DFT results

With DFT-r2SCAN, we obtain for MgAl (I4<sub>1</sub>/a, no. 88) a permittivity at 633 nm (ε1) of -30 and a permittivity at 633 nm (ε2) of 42.
Calculations on Nb5Rh4Ir (P4/mmm) with DFT-r2SCAN yield a bulk modulus of 244 GPa.
With DFT-HSE06, we obtain for Cu3ScTe3 (R-3) a calculated least direct gap of 1.33 eV, a calculated band gap with spin-orbit coupling of 0.82 eV and a calculated least direct gap with spin-orbit coupling of 1.06 eV.
Calculations on Li<sub>2</sub>BaCaAs<sub>2</sub> (P-3m1, no. 164) with DFT-r2SCAN yield a distance to the next valence band of 0.18 eV.
With DFT-HSE06, we obtain for cotunnite-type ThS<sub>2</sub> a calculated band gap of 1.8 eV.
Calculations on La<sub>2</sub>CoCuAu (Cmcm, no. 63) with DFT-r2SCAN yield a magnetic moment of 0.2 μB per atom.
Calculations on Ti<sub>2</sub>MoZn (P4/mmm, no. 123) with DFT-r2SCAN yield a field gradient Vzz (Ti) of 2.75 ×10²¹ V/m², a field gradient's asymmetry (Ti) of 0.22, a quadrupole coupling size (Ti) of 16.4 MHz, a highest NQR line (Ti) of 3.50 MHz, a field gradient Vzz (Mo) of -8.01 ×10²¹ V/m² and a field gradient's asymmetry (Mo) of 0.00.
With DFT-HSE06, we obtain for Ca<sub>3</sub>IrIn<sub>3</sub>Ge<sub>2</sub> (P-62m, no. 189) a calculated band gap of 0.0 eV.
Calculations on Sr<sub>2</sub>PdCu<sub>3</sub>Sn<sub>4</sub> (P-4m2, no. 115) with DFT-r2SCAN yield an interband ε2 (0.5 eV) of 60, an interband ε2 (0.75 eV) of 42, an interband ε2 (1 eV) of 22, an interband ε2 (1.25 eV) of 30, an interband ε2 (1.5 eV) of 18 and an interband ε2 (2 eV) of 8.9.
Calculations on AuO(OH) (P-1, no. 2) with DFT-HSE06 yield a calculated least direct gap of 2.76 eV, a calculated band gap with spin-orbit coupling of 2.41 eV and a calculated least direct gap with spin-orbit coupling of 2.80 eV.
Calculations on Al2O3 (P21/c) with DFT-r2SCAN yield a mean Bader charge (Al) of 2.58 e and a mean Bader charge (O) of -1.72 e.
Calculations on LaBiO3 (C2/c) with DFT-r2SCAN yield a field gradient Vzz (Bi) of -54.5 ×10²¹ V/m², a field gradient's asymmetry (Bi) of 0.48, a quadrupole coupling size (Bi) of 556 MHz and a highest NQR line (Bi) of 91.0 MHz.
Calculations on Ba6RhTe2I3 (C2/m) with r2SCAN+rVV10 yield a site moments (Rh) of -0.08 μB.
Calculations on Pt<sub>6</sub>Cu<sub>5</sub>Si (Immm, no. 71) with DFT-r2SCAN yield a nearest neighbours (Pt–Si) of 2.51 Å and a nearest neighbours (Pt–Cu) of 2.55 Å.
Calculations on CuCr<sub>5</sub>S<sub>8</sub> (F-43m, no. 216) with DFT-r2SCAN yield a permittivity at 633 nm (ε1) of 9.7 and a permittivity at 633 nm (ε2) of 5.6.
Calculations on Zr2PtAu (P21/m) with DFT-r2SCAN yield a nearest neighbours (Zr–Pt) of 2.78 Å and a nearest neighbours (Zr–Au) of 2.83 Å.
Calculations on Cs<sub>2</sub>PoO<sub>3</sub> (P-3, no. 147) with r2SCAN + SOC yield a valence spin splitting of 0.00 meV, a valence spin splitting coefficient α of 0.00 eV Å, a conduction spin splitting of 0.00 meV and a conduction spin splitting coefficient α of 0.00 eV Å.
Calculations on Rb<sub>3</sub>CmSb<sub>2</sub>O<sub>6</sub> (P-3m1, no. 164) with DFT-r2SCAN yield a distance to the next valence band of its spin of 0.19 eV.
With DFT-r2SCAN, we obtain for HfZrCo2 (P4/mmm) an interband ε2 (0.5 eV) of 19, an interband ε2 (0.75 eV) of 21, an interband ε2 (1 eV) of 19, an interband ε2 (1.25 eV) of 14, an interband ε2 (1.5 eV) of 12 and an interband ε2 (2 eV) of 15.
Calculations on MnZrF<sub>6</sub> (R-3, no. 148) with r2SCAN+U yield a calculated least direct gap slope with log volume of 0.44 eV, a log moment slope with log volume of 0.00 and a hydrostatic bulk modulus of 4.9 GPa.
Calculations on Ba<sub>2</sub>NbVS<sub>6</sub> (C2/m, no. 12) with DFT-r2SCAN yield a magnetic moment of 0.0 μB per atom.
Calculations on SrPd2GeSb (P4/nmm) with DFT-r2SCAN yield a volume of 22 Å³ per atom.
Calculations on Y<sub>3</sub>Cu<sub>4</sub>Ge<sub>2</sub> (P-62m, no. 189) with DFT-r2SCAN yield an interband ε2 (3 eV) of 13 and an interband ε2 (5 eV) of 7.3.
Calculations on Ti<sub>2</sub>MnSi<sub>2</sub> (Immm, no. 71) with DFT-r2SCAN yield a field gradient Vzz (Ti) of -2.95 ×10²¹ V/m², a field gradient's asymmetry (Ti) of 0.25, a quadrupole coupling size (Ti) of 17.6 MHz, a highest NQR line (Ti) of 3.75 MHz, a field gradient Vzz (Mn) of 0.68 ×10²¹ V/m² and a field gradient's asymmetry (Mn) of 0.74.